Computed values

- amorphous Al2O3 with 7.2 OH per nm², surface Al atom (bonded to 4 O, and to O of the adsorbate; 1.7 Å below the adsorbate-free surface's top heavy atom) beside reacted HCOOH (split into CHO2 (on Al) and H (on O)), coverage 0.90 per nm²: PBEsol ΔSCF on r²SCAN+rVV10 geometries (remark: one small patch, and a learned potential made the glass; the surface is metastable, as it has a lower form; other products may be lower) Al 2p3/2 core-level shift with respect to the substrate line 0.56 eV